At the r2SCAN level, Nb2VRu [P4/mmm] shows an interband ε2 (3 eV) of 23 and an interband ε2 (5 eV) of 14.

At the r2SCAN+rVV10 level, tetragonal Sr2Ge2Bi [No. 127] shows an interband ε2 (0.5 eV) of 21, an interband ε2 (0.75 eV) of 15, an interband ε2 (1 eV) of 18, an interband ε2 (1.25 eV) of 24, an interband ε2 (1.5 eV) of 27 and an interband ε2 (2 eV) of 21.

According to r2SCAN, Hf4C2BiSe [P-6m2] has an interband ε2 (0.5 eV) of 39, an interband ε2 (0.75 eV) of 36, an interband ε2 (1 eV) of 27, an interband ε2 (1.25 eV) of 25, an interband ε2 (1.5 eV) of 23 and an interband ε2 (2 eV) of 16.

According to r2SCAN, TiNbAuAl [Pmmm] has an interband ε2 (3 eV) of 14 and an interband ε2 (5 eV) of 7.5.

At the r2SCAN level, Cu2Ag3 [C2/m] shows an interband ε2 (3 eV) of 4.2 and an interband ε2 (5 eV) of 4.1.

According to r2SCAN, tetragonal PtRhCr2 [No. 119] has an interband ε2 (0.5 eV) of 108, an interband ε2 (0.75 eV) of 78, an interband ε2 (1 eV) of 59, an interband ε2 (1.25 eV) of 41, an interband ε2 (1.5 eV) of 37 and an interband ε2 (2 eV) of 33.

At the r2SCAN level, hexagonal CrN [No. 194] shows an interband ε2 (0.5 eV) of 16, an interband ε2 (0.75 eV) of 15, an interband ε2 (1 eV) of 17, an interband ε2 (1.25 eV) of 15, an interband ε2 (1.5 eV) of 16 and an interband ε2 (2 eV) of 14.

At the r2SCAN level, tetragonal ZnIr5Ti4 [No. 123] shows an interband ε2 (0.5 eV) of 103, an interband ε2 (0.75 eV) of 31, an interband ε2 (1 eV) of 23, an interband ε2 (1.25 eV) of 25, an interband ε2 (1.5 eV) of 21 and an interband ε2 (2 eV) of 25.

At the r2SCAN level, hexagonal FeSc6Sb2 [No. 189] shows an interband ε2 (0.5 eV) of 41, an interband ε2 (0.75 eV) of 33, an interband ε2 (1 eV) of 29, an interband ε2 (1.25 eV) of 25, an interband ε2 (1.5 eV) of 20 and an interband ε2 (2 eV) of 14.

According to r2SCAN, hexagonal ZnCu2Hf [No. 194] has an interband ε2 (3 eV) of 14 and an interband ε2 (5 eV) of 10.

At the r2SCAN level, hexagonal ZnAuLa [No. 194] shows an interband ε2 (3 eV) of 7.3 and an interband ε2 (5 eV) of 8.2.

At the r2SCAN level, tetragonal CuIr2Ta [No. 139] shows an interband ε2 (0.5 eV) of 56, an interband ε2 (0.75 eV) of 36, an interband ε2 (1 eV) of 29, an interband ε2 (1.25 eV) of 28, an interband ε2 (1.5 eV) of 24 and an interband ε2 (2 eV) of 15.

At the r2SCAN+rVV10 level, orthorhombic AuBa2Sb3 [No. 69] shows an interband ε2 (0.5 eV) of 12, an interband ε2 (0.75 eV) of 12, an interband ε2 (1 eV) of 13, an interband ε2 (1.25 eV) of 13, an interband ε2 (1.5 eV) of 15 and an interband ε2 (2 eV) of 17.

According to r2SCAN+U+rVV10, trigonal PdCu2K3Br9 [No. 164] has an interband ε2 (0.5 eV) of 23, an interband ε2 (0.75 eV) of 23, an interband ε2 (1 eV) of 13, an interband ε2 (1.25 eV) of 8.7, an interband ε2 (1.5 eV) of 6.1 and an interband ε2 (2 eV) of 2.9.

At the r2SCAN level, La3CuAg2 [P4/mmm] shows an interband ε2 (3 eV) of 7.3 and an interband ε2 (5 eV) of 5.6.

According to r2SCAN, monoclinic Y3GeOS [No. 11] has an interband ε2 (3 eV) of 6.3 and an interband ε2 (5 eV) of 5.8.

At the r2SCAN level, tetragonal Sn2AuNiLa [No. 129] shows an interband ε2 (3 eV) of 12 and an interband ε2 (5 eV) of 7.9.

At the r2SCAN level, tetragonal Al2Co9Nb [No. 123] shows an interband ε2 (0.5 eV) of 73, an interband ε2 (0.75 eV) of 39, an interband ε2 (1 eV) of 30, an interband ε2 (1.25 eV) of 33, an interband ε2 (1.5 eV) of 32 and an interband ε2 (2 eV) of 27.

According to r2SCAN, CaMgCuGe2 [I-4m2] has an interband ε2 (0.5 eV) of 8.8, an interband ε2 (0.75 eV) of 6.8, an interband ε2 (1 eV) of 6.4, an interband ε2 (1.25 eV) of 11, an interband ε2 (1.5 eV) of 12 and an interband ε2 (2 eV) of 17.

At the r2SCAN level, orthorhombic In5Pd4Sr2 [No. 69] shows an interband ε2 (0.5 eV) of 91, an interband ε2 (0.75 eV) of 39, an interband ε2 (1 eV) of 22, an interband ε2 (1.25 eV) of 16, an interband ε2 (1.5 eV) of 16 and an interband ε2 (2 eV) of 11.

At the r2SCAN level, orthorhombic PtCaSb [No. 62] shows an interband ε2 (0.5 eV) of 21, an interband ε2 (0.75 eV) of 26, an interband ε2 (1 eV) of 20, an interband ε2 (1.25 eV) of 16, an interband ε2 (1.5 eV) of 8.7 and an interband ε2 (2 eV) of 8.3.

At the r2SCAN level, Pd7SnBi2P2 [I4/mmm] shows an interband ε2 (3 eV) of 9.5 and an interband ε2 (5 eV) of 5.2.

According to r2SCAN, tetragonal RhPt2Sb [No. 123] has an interband ε2 (3 eV) of 22 and an interband ε2 (5 eV) of 9.8.

At the r2SCAN level, LaNiAl [Pnma] shows an interband ε2 (3 eV) of 17 and an interband ε2 (5 eV) of 7.2.